DFT results

K$_6$NaAlGeO$_7$ (P2$_1$3, cubic) by hybrid DFT (HSE06) => atomic volume 18 Å^3/atom
AgAuGa$_2$Te$_4$ (I$\bar{4}$2m, tetragonal) by r2SCAN+rVV10 => atomic volume 30 Å^3/atom